Calculated properties

ZnTl2SiTe4(321) (I-42m) was studied in r2SCAN+rVV10, where its surface energy equals 0.38 J/m².
Within r2SCAN+rVV10, the (11-21) surface plane of potassium yttrium cadmium telluride (KYCd2Te4) (P-3m1) is found to have a surface energy of 0.50 J/m².